We ran PBEsol (partly with r2SCAN force constants) + T-matrix and Boltzmann transport on the Sn$_{In}$ defect in ZnInGaO$_{4}$ (R3m, rhombohedral) (ordered model, charge +1, no free-carrier scattering, averaged over directions) (remark: the same calculation in r2SCAN missed its lab check on dopants that give free carriers; the defect's scattering is probably a little low; the real, disordered material conducts heat much less well) and found that its lattice thermal conductivity at 300 K (1e17 defects/cm³) is 23.2 W/(m K), its lattice thermal conductivity at 300 K (1e18 defects/cm³) is 23.2 W/(m K), its lattice thermal conductivity at 300 K (1e19 defects/cm³) is 23.2 W/(m K), its lattice thermal conductivity at 300 K (1e20 defects/cm³) is 22.7 W/(m K) and its lattice thermal conductivity at 300 K (1e21 defects/cm³) is 19.5 W/(m K).
When ScNiGa2 (Cmcm) (r2SCAN structure, axes a < c < b) is calculated with DFT-HSE06, the ballistic conductance per area (across the (111) plane) is 0.544 ×10¹⁵ S/m².